PET-OMat-S (machine-learned potential) predicts that tetragonal RhNi4Al5 [P4/mmm, #123] has a volume of 12.3 Å³/atom.
PBEsol predicts that rhombohedral ScGaZnO4 [R3m, #160] has a volume of 11.2 Å³/atom.
SevenNet-l3i5+D3(BJ) (machine-learned potential) predicts that monoclinic CsRbAs2F8 [C2, #5] has a volume of 20.2 Å³/atom.
LDA predicts that VTaNbC3 [P4mm] has a calculated band gap of 0.00 eV.
PET-OMat-S+D3(BJ) (machine-learned potential) predicts that tetragonal YTeBr [P4/nmm, #129] has an elastic constant C44 of 23.97 GPa, a Poisson's ratio (Hill average) of 0.312, a longitudinal speed of sound in a polycrystal of 3.956 km/s, a transverse speed of sound in a polycrystal of 2.067 km/s and an elastic Debye temperature of 230.0 K.
PET-OMat-S (machine-learned potential) predicts that rhombohedral LiTi2C [R3m, #160] has an elastic constant C44 of 7.37 GPa and a Poisson's ratio (Hill average) of 0.299.
LDA predicts that VZnBr4 [C2/m] (on the lattice of VCdBr4) has a largest spin moment on one atom of 2.565 μB.
PBEsol gives CsRbH2S2 [Pm] (+0.75% biaxial strain in the (100) plane) a lowest optical phonon at the zone centre (negative if imaginary) of 21.54 cm⁻¹.
r²SCAN predicts that monoclinic Ag2ZnIn2Se4S [Cm, #8] has a lowest optical phonon at the zone centre (negative if imaginary) of 24.82 cm⁻¹.
HISS+SOC gives hexagonal Ta2SiB [P6_3/mmc, #194] a volume of 14.0 Å³/atom.
HSE06 predicts that monoclinic In2AlSbAs2 [Cm, #8] has a formation energy of -0.36 eV/atom.
r²SCAN gives trigonal barium silicide (under biaxial strain of -1.5% in the (0001) plane) a strain normal to the (0001) plane of 1.047 %.